{"formula": "V_O with added Cl near the a-SiO₂/a-InGaZnO₄ interface (model 2)", "case": "6.6 Å into the amorphous InGaZnO4 from interface 1", "xc": "r2SCAN", "remark": "one site in one model; not checked against measurements", "binding energy of Cl relative to a free Cl atom (positive if bound), charge state +1 before and after binding [eV]": 4.31, "Eb(Cl) at EF = EC of a-InGaZnO₄ (vs. free Cl atom, Eb > 0 means bound) [eV]": 3.92}